First-principles data

| Formula | System | Theory | Remark | Result |
|---|---|---|---|---|
| the gas-phase reaction LaCl2(OEt) → LaCl2 + OEt | - | PBE0-D3(BJ) | not checked against measurements | bond dissociation enthalpy at 298 K 469.1 kJ/mol; reaction entropy at 298 K and 1 bar 166 J/(mol K) |
| zinc-blende aluminium phosphide | O-for-P substitution, RTA at 300 K, 1×10²⁰ cm⁻³ defects in the -1 charge state, O displaced from the lattice site on relaxation, without phonon–carrier scattering | r²SCAN + T-matrix and Boltzmann transport | this method missed its lab check on dopants that give free carriers; the defect's scattering is probably a little low | frequency at which the cumulative κL reaches 50% of its total 2.2 THz; phonon mean free path at 50% cumulative thermal conductivity 330 nm |
| amorphous In-Zn oxide (In:Zn = 1:3) | interstitial H (charge 0; as H on metal; nearest metals Zn at 1.7 Å, Zn at 2.0 Å, Zn at 2.2 Å, Zn at 2.7 Å and Zn at 2.8 Å) | HSE06 on r²SCAN geometries | not checked against measurements; a learned potential made the glass; the structure isn't a minimum in HSE06; this form is never the stable one in HSE06 | In, Ga and H hyperfine-induced ESR width (SD of the full spectrum about its centre) 16.9 mT; square root of the second central moment of the full EPR spectrum due to In, Ga and H hyperfine interactions without the nucleus contributing most 5.0 mT; participation ratio P of the spin distribution (~150-atom cell, whole cell = 1) 0.041 |
| SiH₂Br* on Si-terminated TiSi(210) (cell axes b < c < a) | - | rev-vdW-DF2 | this method missed its lab check | E_form (ref. SiH₄(g), HBr(g), H₂(g)) -2.08 eV |
| gaseous SbMe2 | name: dimethylantimony | B2GP-PLYP-D3(BJ)//ωB97X-D3(BJ) | not checked against measurements | VIE 7.52 eV; ionization energy (adiabatic) 7.48 eV; vertical EA 0.70 eV; AEA 0.80 eV; anion VDE 0.79 eV |
| atomic H adsorbed on amorphous Si2N2O with 1.7 NH2, 3.4 OH and 3.4 NH per nm² | coverage of 0.85 nm⁻² | RPBE-D3//r²SCAN+rVV10 | not checked against measurements; one small patch, and a learned potential made the glass; the surface is metastable, as it has a lower form | adsorption energy (negative if bound) -0.11 eV; adsorption energy relative to ½ H₂ 2.18 eV |
| amorphous indium gallium zinc oxide with an atomic ratio of In:Ga:Zn = 2:2:1 | O atom (bonded to 2 In and 1 Ga at 1.82 to 2.11 Å), pristine, quenched model 4 | HSE06 on r²SCAN geometries | such values missed their lab check; a learned potential made the glass | NQCC C_Q for ¹⁷O 4.65 MHz |
| wurtzite AlN with 16.7% In on the cation sublattice, the In atoms filling neighboring basal planes in turn | fully relaxed Al₄₀In₈N₄₈ supercell | r²SCAN+rVV10 | - | clamped static relative permittivity perpendicular to the c axis 8.50; clamped static relative permittivity along the c axis 9.57 |
| gaseous CHFBr | name: bromofluoromethyl radical | ωB97M-V without VV10//ωB97X-D3(BJ) | not checked against measurements | mean static electronic polarizability volume α′ 5.46 Å^3 |
| threefold-coordinated Ge atom bonded to two Ge and one O, close to the GeO₂/Ge(001) interface | 0.9 Å into the Ge from interface 1, total charge 0, reaction: Ge-H → bare Ge + H in a nearby bond | r²SCAN + transition-state theory with a kT/h prefactor | one path at one site in one model; more than one step, with one saddle converged; not checked against measurements | log10(kf/s⁻¹) with zero-point energy correction at 125 °C -10.4; log10(kf/s⁻¹) with zero-point energy correction at 400 °C -0.6; log10 of the reverse-reaction rate per second with zero-point vibrational energy correction, 125 °C 5.2; log10 of the reverse-reaction rate per second with zero-point vibrational energy correction, 400 °C 8.6 |
| Mo_3 on clean Si(100)-p(2×2) with buckled dimers | not reacted with the substrate | DFT-PBEsol | the same calculation in r2SCAN+rVV10 missed its lab check; an atom lies within the surface; may include a change of the surface itself; rests on an intact structure that is metastable against reacting with the surface; the flat form isn't level | energy of the heaped or upright form less the flat-lying form -0.34 eV |
| reaction CoO(tmeda)* → Co(tmeda)* + O* on Co(0001) | tmeda: tetramethylethylenediamine | r²SCAN+rVV10//rev-vdW-DF2 | this method puts whole depositions too far uphill | reaction energy at infinite separation of the adsorbed species 0.23 eV |